- Y3Sc2Ga3O12 (Ibca): r2SCAN meta-GGA G 77 GPa, modulus of elasticity 200 GPa; vs lab value: Y3Sc2Ga3O12 (garnet, Ia-3d): Young's modulus = 218 GPa (single crystal, Nd,Cr-doped laser crystal)
- TlLa3O6 (thallium lanthanum oxide) (Ia-3): the study of doping limits (r²SCAN, against HSE06's band edges) lowest Fermi level attainable by p-type doping, referenced to the VBM 1.35 eV, CBM energy minus n-type Fermi-level pinning energy 0.66 eV, lower of the n-type and p-type doping limits 0.66 eV
- YAl15N16 (yttrium aluminum nitride) (P-42m): r2SCAN meta-GGA K_0 200 GPa
- AgGaSi3H2Cl3 (P-1), carriers: holes: HSE06 hybrid DFT (remark: or more) m_h* in the heaviest direction (HSE06) 50 m_0
- Ba2WO5 (barium tungsten oxide) (Pnma): r2SCAN meta-GGA mean specific surface energy of the Wulff polyhedron 0.58 J m-2, percentage area of the main crystallographic form in the equilibrium habit 42 %, equilibrium crystal shape (ECS) flatness 1.06, elongation of the equilibrium morphology 1.55, sphericity of the Wulff shape 0.87, E_form (5 nm NP) -2.874 eV per atom
- Al4Cr5Se12 (aluminum chromium selenide) (P2/m): r²SCAN+rVV10 exfoliation energy 15.9 meV/Å^2
- CsHf4Ti2Si10Te2 (Amm2): r²SCAN+rVV10 density ρ 6.93 g/cm^3, energy relative to the most stable decomposition products 47 meV/atom, E_coh per atom 5.44 eV per atom, DOS(E_F) 0.26 per eV per atom
- Zr2Si2AsS (P4/nmm): r2SCAN meta-GGA density ρ 5.44 g/cm^3, energy relative to the most stable decomposition products 25 meV/atom, E_coh per atom 5.52 eV per atom, DOS(E_F) 0.19 per eV per atom
- GaZrTaO6 (gallium zirconium tantalum oxide) (P321): r2SCAN meta-GGA net magnetization 0.0 μB per atom
- MgAl2SiP4 (I-42m): G0W0@r²SCAN, before the exciton theoretical G0W0 band gap without excitonic effects 2.51 eV
- W2GaB2 (Pmmn): r2SCAN meta-GGA mean atomic volume 11 Å³ per atom
- ZnBe2S3 (zinc beryllium sulfide) (Cmc21), P_S center: the study of a defect (r²SCAN+rVV10, against HSE06's band edges, with one trapped carrier's self-interaction removed) defect formation energy E_f (E_F at midgap, most favorable chemical potentials) 0.51 eV